r2SCAN predicts that Hf in the symmetric tilt Σ3(111)/[1-10] GB of fcc Cu (solute at its minimum-energy site, area per solute 0.66 nm²) has a shortest Hf–Cu interatomic distance involving the solute of 2.61 Å, a Bader charge on the Hf solute atom of 1.55 e and a volume of the Voronoi polyhedron around the Hf solute of 12.7 Å^3.